DFT results

Sr2TiSnO6 [Fm-3m] by PW91 (remark: doubtful: the cell and its end members may not have kept one structure) => energy of mixing from SrTiO3 and SrSnO3 in the Pm-3m structure -2.337 meV/atom